Calculations on Ga6AsP5 (space group C222) with GW (G₀W₀@r2SCAN) yield a calculated minimum direct band gap of 2.175 eV.
Calculations on SnSeTe (space group C2/m, #12) (-1% biaxial strain in the (100) plane) with LDA (remark: doubtful: the average over energy may be far from the value at the Fermi level itself, and can even change the other way) yield an electronic DOS in a window of about ±0.2 eV centered on the Fermi energy of 0.396 states/eV per atom.